Calculated properties

At the r²SCAN+rVV10 level, P42/mnm RuO2(110) on Fm-3m Yb(110), fit 2 shows a separation work of 5.54 J/m² and a shortest interatomic distance across the interface of 2.15 Å.